DFT results

* ZnSe (F-43m) with Cl on 6.25% of the Se sites (1.4×10²¹ cm⁻³), periodic array of neutral dopants, at the undoped r2SCAN lattice, no spin-orbit coupling: TASK on r2SCAN geometries (remark: the same calculation in HSE06 missed its lab check) calculated doped-minus-undoped band gap difference using the host-like band edges -0.068 eV
* 4H-SiC (P63mc) with Te on 0.781% of the C sites (3.8×10²⁰ cm⁻³), periodic array of neutral dopants, site beside 4 Si (hexagonal), at the undoped r2SCAN lattice, site symmetry m, no spin-orbit coupling: TASK on r2SCAN geometries (remark: not checked against measurements; another form is close in energy, and other methods may prefer it; other states lie between the host-like edges) calculated doped-minus-undoped band gap difference using the host-like band edges 0.013 eV